Crystal, Symmetry, Theory, Result
intermetallic MgZn, "Cmmm, orthorhombic", r2SCAN meta-GGA, resistivity times mean free path along worst axis 10.8 ×10⁻¹⁶ Ω m²
gold indium zirconium telluride (AuInZrTe3), "Cmcm, orthorhombic", r2SCAN+rVV10, resistivity times mean free path along worst axis 713 ×10⁻¹⁶ Ω m²
SrVOSe2, "C2/m, monoclinic", r2SCAN meta-GGA, resistivity times mean free path along worst axis 154 ×10⁻¹⁶ Ω m²; spin polarisation of current 23 %
ScSe, P63/mmc, r2SCAN meta-GGA, resistivity times mean free path along worst axis 44.4 ×10⁻¹⁶ Ω m²